Calculated properties

PET-OMat-S (machine-learned potential) run on TiTa2CoAl8 (Pmm2) finished: enthalpy of formation = -0.29 eV/atom
HSE06 run on PdNiSi2 (No. 99) (remark: doubtful: it includes the strain energy of another functional's geometry) finished: enthalpy of formation = -0.51 eV/atom
rVV10 run on C18H10S4 (P-1) (remark: doubtful: the cell isn't fully relaxed) finished: enthalpy of formation = -0.03 eV/atom
SCAN run on HgIn4P4Te (No. 160) (remark: doubtful: it includes the strain energy of another functional's geometry) finished: enthalpy of formation = -0.27 eV/atom
LDA run on Cs2GeCl5Br (I4mm) (remark: doubtful: it includes the strain energy of another functional's geometry) finished: enthalpy of formation = -1.60 eV/atom
PBEsol run on FePbTeO6 (No. 149) finished: enthalpy of formation = -1.23 eV/atom
HSE06 run on PdSi (No. 221) finished: enthalpy of formation = -0.34 eV/atom [experiment: PdSi (Pnma): formation enthalpy = -57.7 kJ/mol (298 K)]
LDA run on Cd3HgZn3S7 (No. 160) finished: enthalpy of formation = -0.66 eV/atom
r²SCAN run on Rb2SnH5F (I4mm) finished: enthalpy of formation = -0.58 eV/atom
PBEsol run on Sn3SeSTe (No. 15) finished: enthalpy of formation = -0.36 eV/atom
MACE-MPA-0 (machine-learned potential) run on NaP3O8 (No. 12) finished: enthalpy of formation = -2.18 eV/atom
WC run on Ca2CoZnO2S2 (No. 156) finished: enthalpy of formation = -1.75 eV/atom
TM run on WAu3 (No. 59) finished: enthalpy of formation = 0.51 eV/atom
HSE06 run on CsCl-type YSb (Pm-3m) (remark: doubtful: it includes the strain energy of another functional's geometry) finished: enthalpy of formation = -0.96 eV/atom [experiment: YSb (NaCl type, Fm-3m): formation enthalpy = -50 kcal/mol]
PBEsol run on Sr2FePbO6 (No. 87) (remark: not the ground state) finished: enthalpy of formation = -1.88 eV/atom
SevenNet-l3i5 (machine-learned potential) run on BiTaO4 (Cmc21) finished: enthalpy of formation = -2.24 eV/atom
MACE-MPA-0 (machine-learned potential) run on CeYCu4In2 (No. 123) finished: enthalpy of formation = -0.29 eV/atom
RPA@r2SCAN run on Ca3STe2 (P-3m1) finished: enthalpy of formation = -2.05 eV/atom
WC run on TiNi6Pb (No. 123) finished: enthalpy of formation = -0.16 eV/atom
PBEsol run on Lu2NiO4 (No. 69) finished: enthalpy of formation = -2.51 eV/atom
BEEF-vdW run on Cr3Se4 (No. 148) (remark: doubtful: it includes the strain energy of another functional's geometry) finished: enthalpy of formation = -0.40 eV/atom
PBEsol run on Hf3ZrSb2As2 (No. 164), P-3m1 ordered phase, 20% dissimilar pairs finished: enthalpy of formation = -0.90 eV/atom
HSE06 run on MgYIr4 (No. 216) finished: enthalpy of formation = -0.58 eV/atom
MACE-MPA-0 (machine-learned potential) run on Pt2Re2Se5Te3 (P3m1) (remark: doubtful: it includes the strain energy of another functional's geometry) finished: enthalpy of formation = 0.03 eV/atom
mBEEF run on LiAlSe2 (No. 122) finished: enthalpy of formation = -1.26 eV/atom
PBEsol run on Cd4HgTe2Se3 (Cm) (remark: doubtful: it relaxed to a cell whose proportions differ from the given one's by over 8%) finished: enthalpy of formation = -0.40 eV/atom
PBEsol run on PbSn4Se5 (No. 87) finished: enthalpy of formation = -0.46 eV/atom
PBEsol run on Hg2Tl4SeO (No. 10) finished: enthalpy of formation = -0.26 eV/atom
LDA run on Pb2CdBeSe4 (No. 156) (remark: doubtful: it includes the strain energy of another functional's geometry) finished: enthalpy of formation = -0.34 eV/atom
PET-OMat-S (machine-learned potential) run on Sc3Cu (No. 221) finished: enthalpy of formation = 0.03 eV/atom
r²SCAN run on Ni5Cu4In2Sb (No. 156) finished: enthalpy of formation = 0.04 eV/atom
rMS-RPBEl run on BaIn (Cmcm) (remark: doubtful: it includes the strain energy of another functional's geometry) finished: enthalpy of formation = -0.42 eV/atom